{"formula": "GaSb", "sg": "F-43m", "case": "in shear on (110) along [1-10], other stresses relaxed", "xc": "r2SCAN", "true stress in shear at 1.4% strain [GPa]": 0.34, "true stress in shear at 3.5% strain [GPa]": 0.86, "true stress in shear at 7% strain [GPa]": 1.69, "true stress in shear at 10.5% strain [GPa]": 2.46, "true stress in shear at 14% strain [GPa]": 3.16, "true stress in shear at 17.5% strain [GPa]": 3.74}
{"formula": "amorphous In-Ga-Zn oxide (In:Ga:Zn = 1:4:1)", "case": "Ga atom (with a share of the trapped electrons; neighbours O at 1.88, 1.89 and 2.01 Å; nearest metal Ga at 2.43 Å; 1.48 Å from the defect) at an O vacancy (charge 0; the missing O was bonded to 3 Ga; nearest metals Ga at 1.5 Å, Ga at 1.6 Å, Ga at 2.6 Å, Ga at 3.5 Å and Zn at 3.5 Å)", "xc": "HSE06 ΔSCF on r2SCAN geometries", "remark": "not checked against measurements; a learned potential made the glass", "Ga 2p binding energy relative to the average for gallium in the defect-free film [eV]": -0.47}
{"formula": "hydroxyl-covered hexagonal La2O3(0001) bearing 10.0 OH groups per square nanometer", "case": "Cl atom (bonded to Hf; accepting an H bond from O) of intact adsorbed HfCl4, θ = 0.83 nm⁻²", "xc": "r2SCAN on r2SCAN+rVV10 geometries", "remark": "one of several forms of this termination; the surface is metastable, as it has a lower form; a bond of the surface opens; a little less sure, as it converged slowly", "q_Bader(Cl) with the core hole (hole charge included) [e]": 0.06, "increase in the adsorbate's Bader electron population with the core hole (an overestimate of the charge transfer)": 0.20}
{"formula": "SiC", "sg": "P63mc", "case": "W on Si's site at the C core of the basal 90° Shockley partial, 4H polytype, Burgers vector 1/3⟨1-100⟩, line along ⟨11-20⟩, glide plane (0001), core structure: glide set, with the single-period reconstruction, one defect per 12.3 Å of line", "xc": "r2SCAN", "remark": "this method missed its lab check in Si; the clean core has a lower form, which was corrected for", "E_b to the dislocation (E_b > 0 attractive), E_F at midgap, q_core = 0, q_bulk = +1 [eV]": 2.74, "segregation energy to the dislocation for charge state +2, sign chosen so that positive means attraction [eV]": 1.44, "segregation energy to the dislocation for charge state +1, sign chosen so that positive means attraction [eV]": 1.91, "segregation energy to the dislocation for charge state 0, sign chosen so that positive means attraction [eV]": 2.78}
{"formula": "Sc-substituted polar orthorhombic Hf0.25Zr0.75O2 with Sc on 6.25% of cation sites and 1.56% of the O sites vacant to compensate it", "case": "fully relaxed, one Zr23Hf7Sc2O63 SQS, uniform switching through the tetragonal P4_2/nmc structure", "xc": "r2SCAN+rVV10", "average anion displacement during polarization switching, measured against the cations [angstrom]": 0.540, "average effective charge carried by an anion during switching [e]": -1.97}
{"formula": "reaction Ni(CH2CHCH2)Cp(g) + 3 SiH4(g) → NiSi2(s) + CpH(g) + SiH3CH2CHCH2(g) + 4 H2(g)", "xc": "optB88-vdW//rev-vdW-DF2", "remark": "this method missed its lab check, putting depositions too far uphill", "reaction energy (electronic) [eV]": -1.94, "free energy change of the reaction at 200 °C, 1 bar of each gas [eV]": -3.04, "free energy change of the reaction at 300 °C, 1 bar of each gas [eV]": -3.27, "free energy change of the reaction at 400 °C, 1 bar of each gas [eV]": -3.50}
{"formula": "hydroxylated monoclinic HfO2(-111), with 2.3 terminal OH and 2.3 bridging OH per nm²", "case": "band of the twist of CH2 bonded to C and Si (mixed with the rock of CH3 bonded to C; the higher in wavenumber of 2 such; one mode per cell) at the reacting site after the step O-H* + Si(nPr)Cl3 → O-Si(nPr)Cl2* + HCl, 1.3 nm² cell", "xc": "r2SCAN+rVV10", "remark": "not checked against measurements; the product may have lower forms", "IR intensity per cell from the dynamic dipole normal to the surface [km/mol]": 0.0}
{"formula": "perovskite SrTiO3 with 1 Sr replaced by Ca and 1 Ti by Zr in a supercell of 8 formula units", "case": "single quasirandom configuration, fully relaxed at zero pressure", "xc": "HSE06 on r2SCAN+rVV10 geometries", "remark": "not checked against measurements; the perovskite cell's tilts and polarity may come from its cation order", "E − 0.875 E(perovskite SrTiO3) − 0.125 E(perovskite CaZrO3) [meV per formula unit]": 69.9}
{"formula": "quartz-type germania", "case": "defect pair of Al substituting for Ge and Al substituting for Ge, charge -1, spin 1/2, about C1 symmetry, nucleus: Al with 4 O at 1.72 to 1.83 Å, part of the defect, 1.83 Å from the atom with the most spin, mean of 2 alike", "xc": "DD-PBE0 on HSE06 geometries", "e²qQ/h of ²⁷Al [MHz]": 10.4, "Voronoi spin population of the atom [electrons]": -0.005}
{"formula": "ordered Ga0.25Al0.75P", "sg": "P-43m, cubic", "case": "Ta interstitial, atomically ordered alloy", "xc": "HSE06", "remark": "a lower state may be missing; this method missed its lab check", "maximum stable charge state [e]": 2}
{"formula": "orthorhombic strontium bismuth tantalate", "sg": "Cmc21, orthorhombic", "case": "Ga substituting for Ta", "xc": "HSE06", "minimum Ga–O interatomic distance in charge state -2 [angstrom]": 1.93, "displacement of Ga from the lattice site in charge state -2 [angstrom]": 0.03}
{"formula": "alpha-aluminum oxide", "sg": "R-3c, rhombohedral", "case": "Fe interstitial, charge-neutral, N↑ − N↓ = 2", "xc": "PBEsol", "on-site force constant of Fe along the softest direction [eV/Å²]": 6.3, "intermediate principal on-site spring constant k_mid of iron [eV/Å²]": 6.3, "on-site IFC of Fe (stiffest axis) [eV/Å²]": 23.8}
{"formula": "diamond cubic Si", "sg": "Fd-3m", "case": "Pd on Si's site, with the pure elements as reservoirs", "xc": "HSE06", "remark": "a hybrid suits this metal reservoir poorly; not checked against measurements", "ΔE_f(q = +1) with the Fermi energy at the VBM [eV]": 0.83}
{"formula": "amorphous In-Ga oxide (In:Ga = 3:1)", "case": "Ga atom (bonded to 4 O at 1.82 to 1.89 Å), defect-free, quenched sample 7", "xc": "LAK on r2SCAN geometries", "remark": "such values missed their lab check; a learned potential made the glass; the sign means little, as η is near 1", "C_Q (e²qQ/h) of ⁷¹Ga [MHz]": -12.7}
{"formula": "zinc-blende Si0.5Ge0.5", "case": "Ir substituting for Si, atomically ordered alloy, net magnetization 0 μB/cell (q = +1), 1 μB/cell (q = 0)", "xc": "HSE06", "remark": "such barriers missed their lab check, and real ones can be far lower", "Marcus activation energy for electron capture by the defect in charge state +1 [eV]": 0.39, "classical barrier to hole trapping by the defect in charge state 0, from configuration-coordinate curves [eV]": 0.46, "Marcus hole-capture barrier, q = 0 [eV]": 0.31}
{"formula": "gas-phase ion-pair formation e⁻ + Zr(vinyl)(NMe2)3 → Zr(NMe2)3⁺ + C2H3⁻ + e⁻", "xc": "ωB97M-V//ωB97X-D3(BJ)", "remark": "not checked against measurements", "thermodynamic threshold energy at 0 K [eV]": 8.08}